DFT results

compound	space group	system	theory	remark	result
Ru6CoAu	Pm-3	-	PBEsol+DMFT	-	largest lasting moment of a d shell in the paramagnet 0.748 μB; largest instantaneous moment of a d shell 1.657 μB; mass enhancement of the quasiparticles 1.542
Sr2CoO2Cl2	I4/mmm	-	PBEsol+DMFT	-	largest lasting moment of a d shell in the paramagnet 2.853 μB; largest instantaneous moment of a d shell 2.883 μB
Mn3Fe3Pt2Ni4	P2/m	-	PBEsol+DMFT	-	largest lasting moment of a d shell in the paramagnet 3.475 μB; largest instantaneous moment of a d shell 3.648 μB
Fe1 Pd1	Pmma	-	PBEsol+DMFT	-	largest lasting moment of a d shell in the paramagnet 2.695 μB; largest instantaneous moment of a d shell 2.863 μB
Fe1 Ga1 Mn1 Ti1	P-43m	-	PBEsol+DMFT	-	largest lasting moment of a d shell in the paramagnet 2.374 μB; largest instantaneous moment of a d shell 2.921 μB
Fe1 Na2 Se4 Sn1	I-4	-	PBEsol+DMFT	not the ground state	largest lasting moment of a d shell in the paramagnet 3.768 μB; largest instantaneous moment of a d shell 3.818 μB
CoNiInSb	Pmma	-1.5% biaxial strain in the (100) plane	PBEsol+DMFT	-	largest lasting moment of a d shell in the paramagnet 0.434 μB; largest instantaneous moment of a d shell 1.420 μB; mass enhancement of the quasiparticles 1.668
Co2 Fe5	C2/m	+1.5% uniaxial strain along [010]	PBEsol+DMFT	-	largest lasting moment of a d shell in the paramagnet 2.001 μB; largest instantaneous moment of a d shell 2.454 μB